First-principles data

formula, space group, case, functional, "nearest-neighbour Sn–Se distance, charge state +4 [Å]", displacement of Sn from the lattice site in charge state +4 [Å]
cristobalite-like germanium diselenide, I-42d, Se-site Sn (SnSe), DD-RSH-CAM, 2.80, 1.56